Simulation summary

With LDA, we obtain for SrCa4Bi2O2 in Pmm2 (remark: doubtful: it includes the strain energy of another functional's geometry) a mixing energy relative to Sr5Bi2O2 and Ca5Bi2O2 in the P4/mmm structure of 10.88 meV atom⁻¹.